Simulation summary

Within r2SCAN+rVV10, the reaction MoCl5 → MoCl4* + Cl* at a full inhibitor layer of phenylphosphonic acid (bound by PhPO3H2 → PC6H6O3* + ½ H2; 4.5 per nm²) on bare TiN(100) surface (1.78 nm² supercell) is found to have a transition-state Mo–Cl distance (reacting atoms) of 3.08 Å and a transition-state Cl–Ti distance (reacting atoms) of 2.42 Å.